| compound | space group | system | functional | remark | result | experimental value |
|---|---|---|---|---|---|---|
| (0001)-oriented rhombohedral Cu3InO2 surface | R-3m, No. 166 | d_slab = 9.8 Å | GGA-PBEsol | - | E_surf 0.30 J/m2 | - |
| monoclinic Mo2SeTe3 | P21/m, No. 11 | freestanding sheet, number of layers: 2 | LDA | - | energy of cleavage 0.25 J/m2 | - |
| C54 TiGe2 | Fddd | Hf substituting for Ti, 12.5% Hf | r²SCAN | - | a 5.059 Å; cell length b 8.657 Å; cell length c 8.795 Å; average bond length at the dopant site (10 nearest neighbors) 2.834 Å; per-atom volume change ΔV/V_0 1.372 % | - |
| monoclinic Zn5S3Te2 | C2, No. 5 | - | SevenNet-0 (machine-learned potential) | - | formation energy per atom -0.63 eV/atom | - |
| Sn3Si8Ge | P31m | neutral Ge-on-Si antisite (next to 1 Ge, 2 Si and 1 Sn), 36-atom cell | HSE06 | - | computed width of the largest electronic gap close to E_F 0.361 eV; computed HOMO-LUMO energy gap ΔE_HL 0.361 eV | - |
| tetragonal Cs2SiCl2F4 | I4/mmm, No. 139 | - | GGA-PBEsol | - | mean atomic volume 22.5 Å3/atom | - |
| monoclinic WMoSn2O10 | Pm, No. 6 | - | r²SCAN | - | formation energy per atom -1.76 eV/atom | - |
| rhombohedral bismuth telluride | R-3m, No. 166 | freestanding sheet, number of layers: 2 | PBE0@PBE | - | computed smallest valence-to-conduction band gap at the same k-point 1.346 eV | bulk Bi2Te3 (R-3m): smallest direct gap 0.18 eV |
| monoclinic Cd2ZnMg3O6 | Pm, No. 6 | - | r²SCAN | - | mean Zn–neighbor distance (4 nearest neighbors) 1.981 Å; mean Cd–neighbor distance (4 nearest neighbors) 2.185 Å | - |
| trigonal PtSn2S6 | P-3m1, No. 164 | Cl_S (site 1 of 3), substituted fraction x = 1/24 | r²SCAN | - | computed width of the largest electronic gap close to E_F 0.893 eV; computed HOMO-LUMO energy gap ΔE_HL 0.000 eV | - |
| Ti2ReB2 | P4/mbm | - | r²SCAN+rVV10 | - | DOS within ~0.4 eV of E_F 0.273 states/eV per atom | - |
| (110)-oriented tetragonal PtRuNb2 surface | P4/mmm, No. 123 | d_slab = 6.0 Å | PET-OMat-S (machine-learned potential) | - | E_surf 2.16 J/m2 | - |
| (11-20)-oriented trigonal TaSi3C4 surface | P3m1, No. 156 | d_slab = 6.3 Å | PET-OMat-S (machine-learned potential) | - | E_surf 2.11 J/m2 | - |
| rhombohedral Sn2GeSi | R3m, No. 160 | Si_Sn^0 (next to 1 Si and 3 Sn), 28 atoms/cell | r²SCAN | - | DOS within ~0.4 eV of E_F 0.160 states/eV per atom | - |
| monoclinic Sn2Ge2Te3S3 | P21, No. 4 | - | rVV10 | - | crystal density 4.731 g/cm^3; mean nearest-neighbour distance 2.477 Å; a 7.599 Å; cell length b 10.88 Å; cell length c 7.602 Å; lattice angle β of the conventional cell 105.8 ° | - |
| BaAl4 | I4/mmm | (100) surface, 13.6 Å film | WC | doubtful: it includes the strain energy of another functional's geometry | E_surf 0.93 J/m2 | - |
| orthorhombic Ca12Si3GeO4 | Pmm2, No. 25 | - | HSEsol | doubtful: it includes the strain energy of another functional's geometry | Ca3SiO–Ca3GeO mixing energy (Imma endmembers as reference) -0.252 meV atom⁻¹ | - |
| L12 Pd3Fe | Pm-3m | (111) surface, 6.6 Å film | MEAM (force field) | - | E_surf 1.78 J/m2 | - |
| trigonal Mo3NbS5Se3 | P3m1, No. 156 | - | PBE+D3(BJ) | - | a 3.235 Å; cell length c 24.35 Å | - |
| (110)-oriented tetragonal AlInCuMn surface | P4mm, No. 99 | d_slab = 4.2 Å | GGA-PBE | - | DOS within ~0.2 eV of E_F 0.654 states/eV per atom; maximum spin magnetic moment on a single atom 3.396 Bohr magnetons | - |
| tetragonal ZrHfN2 | P4/mmm, No. 123 | - | GGA-PBEsol | doubtful: it includes the strain energy of another functional's geometry | formation energy per atom -1.97 eV/atom | - |
| cobalt aluminide | - | thin (100)-oriented layer, thickness t ≈ 8 Å (ordered-cell indices), Si substitution at the outermost Al sites | LDA | - | computed bandgap 0.00 eV | - |
| trigonal titanium disulfide | P-3m1, No. 164 | Va_Ti^0, supercell size: 27 atoms, chemical potential limit: Ti-rich | PBE+D3(BJ) | - | formation energy 7.31 eV | - |
| trigonal ZnHgSeTe | P3m1, No. 156 | Va_Se^0, vs. pure elements, 36 atoms/cell | r²SCAN | - | formation energy 2.02 eV | - |